Computed values

cubic CsVI6 [F-43m] by DFT (PBEsol) -> average volume per atom 41 Å³ per atom
rhombohedral Ti3NbC2N2 [R3m], -4.5% uniaxial strain along [11-20], other dimensions held by HSE06 hybrid DFT -> electronic DOS in a window of about ±0.2 eV centered on the Fermi energy 0.273 states/eV per atom, energy relative to the unstrained structure 39.76 meV atom⁻¹, stress along the uniaxial loading direction (positive for tension) -29.80 GPa
RuFeZn4 [Pmmm] by DFT (PBEsol) -> magnetic moment 0.3 Bohr magnetons per atom
orthorhombic HfTa3CN2 [Imm2] by r2SCAN meta-GGA -> ΔHf -1.1 eV per atom
orthorhombic Pd4NiCuSn2 [Pmmm] by DFT (PBEsol) -> elastic Debye temperature θD 319.3 K
LuNi7O12 [Im-3] by CHGNet 0.3.0 (machine-learned potential) (remark: without LO-TO splitting) -> top zone-centre optical mode 488 cm^-1
tetragonal Li2ZnGeTe4 [I-42m] by r2SCAN meta-GGA -> average volume per atom 29 Å³ per atom
V5RuGe2 [P-4m2], -2.4% uniaxial strain along [100], other dimensions held by r²SCAN+SOC -> electronic DOS in a window of about ±0.2 eV centered on the Fermi energy 0.508 states/eV per atom, energy relative to the unstrained structure 9.815 meV atom⁻¹, stress along the uniaxial loading direction (positive for tension) -10.31 GPa
WInO4 [P-3m1], -1% biaxial strain in the (10-10) plane by DFT (PBEsol) -> me* 1.97 m_e
tetragonal TiCrIr6 [P4/mmm] by DFT (PBEsol) -> unit-cell parameter a 5.386 Å, lattice parameter c 3.800 Å, crystal density 18.88 g/cc, mean nearest-neighbour distance 2.659 Å
rhombohedral Sr4N2HBr [R-3m] by r2SCAN meta-GGA (remark: doubtful) -> hole conductivity effective mass (directional harmonic mean) 3.175 m_e
cubic CdIn3Ir4Rh4Al4 [P-43m] by SevenNet-0 (machine-learned potential) -> polycrystalline P-wave velocity 4.240 km s⁻¹, transverse sound velocity vt of the polycrystalline aggregate 1.335 km s⁻¹, elastic Debye temperature θD 181.6 K
AgPbSeF [P4/nmm] by DFT (PBEsol) -> C13 54.15 GPa, C33 73.11 GPa, C44 29.08 GPa, Poisson's ratio (Voigt–Reuss–Hill average) 0.336, polycrystalline P-wave velocity 3.365 km s⁻¹, transverse sound velocity vt of the polycrystalline aggregate 1.673 km s⁻¹
hexagonal LaB4C4 [P-6m2], +2.4% biaxial strain in the (0001) plane by DFT (PBEsol) -> average volume per atom 13 Å³ per atom
monoclinic FeCoNi4 [C2/m], on the lattice of FePdNi4 by r2SCAN meta-GGA -> magnetic moment 1.2 Bohr magnetons per atom
monoclinic ordered In0.75Ga0.25As0.75Sb0.25 [Cm] by r2SCAN meta-GGA -> unit-cell parameter a 14.39 Å, unit-cell parameter b 4.321 Å, lattice parameter c 7.486 Å, crystal density 5.510 g/cc, mean nearest-neighbour distance 2.588 Å, β angle of the conventional unit cell 100.0 degrees
Cs2Eu2PAs [P4mm], on the lattice of Cs2Ca2PAs by HSE06 hybrid DFT (remark: doubtful) -> theoretical band gap 1.3 eV
tetragonal SrAgAs [I4_1md] by HSE06 hybrid DFT -> incompressibility 53 GPa
triclinic C10H10Br2CdN6O2 [P-1] by GW (G₀W₀@r²SCAN) -> theoretical Eg (direct) 4.837 eV
hexagonal LiTaTe2 [P6_3/mmc] by WC -> incompressibility 60 GPa
Co5Ru4 [I4/mmm] by DFT (PBEsol) -> average volume per atom 12 Å³ per atom
rhombohedral AgNi2IO6 [R3] by r2SCAN meta-GGA (remark: not the ground state) -> theoretical band gap 0.6 eV
tetragonal ordered In2.5Ga0.5Te4 [I-4] by HSE06 hybrid DFT -> electronic DOS in a window of about ±0.4 eV centered on the Fermi energy 0.255 states/eV per atom
monoclinic SiS [C2/m] by rVV10 -> S-site bond length averaged over the 2 nearest neighbours 2.185 Å